First-principles data

baddeleyite-type HfO₂, F-H pair (F_O–Hᵢ), O site with Hf coordination number 3 and average bond distance 2.08 Å, supercell moment 1 μB for charge +1, 0 μB for charge 0, metastable atomic arrangement for charge +1
functional: HISS
remark: one charge is never the lowest (negative U)
mass-weighted displacement ΔQ between the charge states (+1/0): 3.79 amu^½ Å
largest displacement of an atom between the charge states (+1/0): 0.85 Å

solid Zr(C6H10NO2)2(OtBu)2 (C6H10NO2 has SMILES CC([O-])=CC(=O)N(C)C), hypothetical molecular crystal, C2/c, primitive cell containing 2 f.u., structure prototype: the Ti analog
functional: PBE0-D4//rev-vdW-DF2
remark: the same calculation in rev-vdW-DF2 missed its lab check on differences between like compounds; melting and decomposition are ignored; this method overstates metal-organics' vapor pressures, on average over tenfold
log10 of the vapor pressure in Pa (25 °C): -1.0
log10 of the vapor pressure in Pa (75 °C): 2.2
log10 of the vapor pressure in Pa (125 °C): 4.7
log10 of the vapor pressure in Pa (175 °C): 6.5
sublimation temperature at a vapor pressure of 1 Torr: 346 K

gaseous GaMe2(OMe), name: methoxodimethylgallium
functional: ωB97X-D3(BJ)
zero-point energy: 3.093 eV

Zr-doped o-HfO₂ (Pca2₁) at 50% of the cation sites, with the dopants layered in successive adjacent cation planes perpendicular to a, shift-across path via Pbcm (O crosses the cation planes), homogeneous reversal, Hf₁₆Zr₁₆O₆₄ cell, zero stress
functional: LDA
remark: not checked against measurements
switching barrier: 148.2 meV per formula unit
energy of the reversed state relative to the start, with the dopants left in place: 0.0 meV per formula unit
spontaneous polarization (half the charge switched along c): 66.6 μC/cm²

isolated Cu adatom at the B-type step (triangular microfacet) on Au(111)
functional: r²SCAN+rVV10
remark: this method missed its lab check on barriers
hopping barrier on the upper terrace: 0.105 eV
hopping barrier along the step's foot: 0.255 eV
barrier for descending the step by a hop, from its upper edge: 0.429 eV
Ehrlich-Schwoebel barrier by a hop (descent saddle less terrace saddle): 0.260 eV
barrier for descending the step by exchange, from its upper edge: 0.187 eV
Ehrlich-Schwoebel barrier by exchange (descent saddle less terrace saddle): 0.018 eV

gaseous Mo(Me-amd)2, name: bis(N,N'-dimethylacetamidinato)molybdenum
functional: B2GP-PLYP-D3(BJ)//ωB97X-D3(BJ)
remark: not checked against measurements; spin-contaminated; the ion is at best metastable
adiabatic electron affinity (the anion is rearranged): -0.49 eV
anion vertical detachment energy (the anion is rearranged): 1.18 eV

aqueous cleavage of the Sn-O bond of Sn(OH)3-OIn(OH)2(H2O) (a cluster model of an oxide of In, Ga, Zn or Sn, such as IGZO or ITO) by HCl, pathway with the new ligand coordinating to the metal first, 3 additional explicit waters, preformed etchant complex at 1 mol/L
functional: ωB97M-V/SMD//B3LYP-D4
remark: this method missed its lab check; the metal has fewer neighbors than in many solids, so may react far more easily than its film; the metal may hold too few waters; ωB97M-V's barriers on metals are below measured ones; forms with a further bridge, which can be much lower, were left out
Gibbs energy barrier at 25 °C (largest rise from the reactants or any minimum reached first): 63.5 kJ/mol
log10 of the Eyring rate per bond in s⁻¹ (25 °C, 1 mol/L of preassociated etchant): 1.7

one Ir atom on free-standing monolayer 1H-MoSe2 with two Se vacancies, one in each face and as close as they can be
functional: r²SCAN+rVV10
remark: not checked against measurements; leaving the opening costs more
barrier to pass through the sheet from where it lands: 0.45 eV

TaSi2 in P6422, (11-21) surface, outer planes as cut: TaSi2/Si/TaSi/Si at depths of 0.0/0.3/0.4/1.8 Å
functional: RPBE//rev-vdW-DF2
remark: not checked against measurements
work function: 4.17 eV
expt.: TaSi2 (P6222): work function 4.71 eV (298 K)

amorphous indium gallium zinc oxide with an atomic ratio of In:Ga:Zn = 2:1:1, O atom (bonded to 3 In and 1 Ga at 1.83 to 2.58 Å), undefected host, quenched structure no. 5
functional: HSE06 on r²SCAN geometries
remark: such values missed their lab check; a learned potential made the glass
quadrupole coupling C_Q of ¹⁷O: 3.96 MHz

polar orthorhombic (Pca21) HfO2 with N on 3.12% of the anion sites and compensating vacancies on 1.56% of the O sites, (111) film at +2% biaxial strain, Hf32O61N2 cell
functional: r2SCAN
remark: not checked against measurements
mean static permittivity (at fixed strain): 24.2
static permittivity normal to the film (at fixed strain): 22.0
mean optical permittivity: 4.76
static permittivity along the long axis a (at fixed strain): 20.8
static permittivity along b (at fixed strain): 25.6
static permittivity along the polar axis c (at fixed strain): 26.3

substitutional Br at a top-layer Al site of the Al/Ni-terminated NiAl(110) surface, Br moves off-site on relaxation
functional: BEEF-vdW on rescaled rev-vdW-DF2 geometries
remark: the same calculation in rev-vdW-DF2 missed its lab check on pure metals; metastable, as the impurity lies lower away from the site
substitution energy (Br taken from gaseous HBr minus ½ H2, Al returned to solid Al): 0.75 eV
segregation energy (from the like site 4.2 Å deep, negative if this site is favored): -3.78 eV

clean Pt(111), one impact of a neutral 14.3 eV Xe atom, angle to normal: 45°, impact parameters: 1.17 Å and 1.94 Å (two top-layer Pt atoms), slab temperature: 0 K, depth origin: topmost host atom, positive downward
functional: r²SCAN molecular dynamics
remark: one trajectory, not a mean
kinetic energy of the projectile (at 1.3 fs): 14.37 eV
kinetic energy of the projectile (at 16.5 fs): 14.40 eV
kinetic energy of the projectile (at 30.6 fs): 14.40 eV
kinetic energy of the projectile (at 44.8 fs): 14.22 eV
kinetic energy of the projectile (at 59.1 fs): 13.65 eV
kinetic energy of the projectile (at 74 fs): 11.13 eV

c-CCCH₂CH₂CHCCH₂CH/Ir(211)
functional: optB88-vdW//rev-vdW-DF2
remark: the same calculation in rev-vdW-DF2 missed its lab check
formation energy (against CH4(g) and H2(g)): 6.22 eV

Zr–Zr pair (neutral atoms, isolated), lowest potential curve found, separated-atom asymptote set to zero
functional: scalar-relativistic LDA
remark: not checked against measurements; the basis may hold a barely bound electron too tightly
interaction energy (0.35 Å apart): 6572.8 eV

Ti-doped wurtzite ZnO with Ti on 2.08% of cation sites and charge-compensating vacancies on 2.08% of cation sites, 0 GPa, Zn₄₆TiO₄₈ quasirandom supercell, single configuration
functional: r²SCAN+rVV10
mean Born effective charge of Zn (perpendicular to c): 2.08 e
mean Born effective charge of Zn (along c): 2.13 e
mean Born effective charge of Ti (perpendicular to c): 3.60 e
mean Born effective charge of Ti (along c): 3.88 e
mean Born effective charge of O (perpendicular to c): -2.07 e
mean Born effective charge of O (along c): -2.12 e

the gas-phase abstraction SiH2I2 + SiH3 → SiH2I + SiH3I
functional: CCSD(T)//ωB97X-D3(BJ)
reaction enthalpy at 298 K: -5.7 kJ/mol

bare (001) face of TiSi₂ in the C54 structure versus a-SiO₂ with an areal OH density of 4.1 nm⁻², initial uptake of MoCl5 after the inhibitor aniline (100 Pa; a full layer wherever it stays), P_prec = 10 Pa
functional: transition-state theory on optB88-vdW//r²SCAN+rVV10 (no better than guessing on published processes)
remark: r2SCAN+rVV10 missed its lab check on sticking probabilities; first steps on ideal surfaces, not a film's selectivity; one patch of a glass that a learned potential made; the limits are for a further step that takes 1 s or no time; the slab has a lower form; this approach missed its lab check on selectivity; uptake on SiO2 may be too low; uptake on TiSi2(001) is rough
lower limit of log10 of the uptake rate on TiSi2(001) over that on SiO2 (250 °C): -21.5
lower limit of log10 of the uptake rate on TiSi2(001) over that on SiO2 (400 °C): -18.3
lower limit of log10 of the uptake rate on TiSi2(001) over that on SiO2 (550 °C): -17.4
upper limit of log10 of the uptake rate on TiSi2(001) over that on SiO2 (250 °C): -16.6
upper limit of log10 of the uptake rate on TiSi2(001) over that on SiO2 (400 °C): -13.5
upper limit of log10 of the uptake rate on TiSi2(001) over that on SiO2 (550 °C): -11.1

CTi in Fm3̄m, mode I cleavage on (311)
functional: r2SCAN
remark: this method missed its lab check; may depend on the slab's thickness; r2SCAN probably overstates the clean faces' magnetism; leaves out plastic flow and lattice trapping
Griffith mode-I fracture toughness: 1.63 MPa m^0.5

Ge(100)-(2×1), with one OH and one H on each dimer, and every OH on the same side of the row, reaction O-H* + Ti(OiPr)4 → O-Ti(OiPr)3* + iPrOH (first ligand exchange), 1.28 nm² cell
functional: r²SCAN+rVV10
zero-point correction to the adsorption energy before reaction: 0.05 eV
zero-point correction to the reaction energy (from the separated reactants to the separated products): 0.05 eV

N on O's site in amorphous Ga-Zn oxide (Ga:Zn = 1:1), at an O site originally bonded to Ga at 1.83 Å, Ga at 1.88 Å, Zn at 1.99 Å
functional: HSE06
remark: a learned potential made the glass; not checked against measurements, and a related check on crystals missed; the RPA puts such levels lower in energy; one site in one model
transition level below conduction band (+1/-1): 1.29 eV

Cd-substituted polar orthorhombic ZrO₂ with Cd on 3.12% of cation sites and 1.56% of the O sites vacant to compensate it, no applied stress, random alloy modelled by one Zr₃₁CdO₆₃ SQS, single-domain, axis convention: 1 the longest axis, 3 parallel to P on the fluorite-referenced branch
functional: r²SCAN+rVV10
remark: not checked against measurements
elastic constant C11: 363 GPa
elastic constant C22: 370 GPa
elastic constant C33: 368 GPa
elastic constant C23: 125 GPa
elastic constant C13: 113 GPa
elastic constant C12: 144 GPa

bare Mo(110), reaction MoO2Cl2 → MoO2Cl2* (between the inhibitors) at a full inhibitor layer of C6H6 (bound by C6H6 → C6H5* + ½ H2; 2.6 per nm²), 1.54 nm² cell, gas at 10 Pa
functional: transition-state theory on rev-vdW-DF2//r²SCAN+rVV10
remark: not checked against measurements; from a constrained structure, not a true saddle; the inhibitors move aside, over an unknown barrier; the top may be a constrained point on the way into the layer; with estimated vibrations
log10 of the rate constant of the reaction from the adsorbed state in s⁻¹ (400 °C): 8.1

non-crystalline La₂Si₂O₇, reaction La-O + H2O → La-OH + H-O of one molecule with one La-O bond, at one 2.43 Å bond picked as typical, with the attacked La bonded to 8 O, and the leaving O to 1 Si and 2 La at angles of 108° and 157° to the bond, at the transition state
functional: r²SCAN+rVV10
remark: a learned potential made the glass; other bonds change too
distance from the attacked La to the leaving O: 3.36 Å
distance from the attacked La to the molecule's O: 2.55 Å
distance from the molecule's O to the transferred H: 1.42 Å
distance from the leaving O to the transferred H: 1.05 Å